Simulation summary

[PBEsol on HSE06 geometries] wurtzite AlN [P63mc], Ti on Al's site next to Y on Al's site, charge -1, spin 1, about Cs symmetry, nucleus: Al with 4 N at 1.81 to 1.92 Å, 3.32 Å from the atom with the most spin, mean of 2 alike (remark: the sign means little, as η is near 1): e²qQ/h of ²⁷Al = 5.74 MHz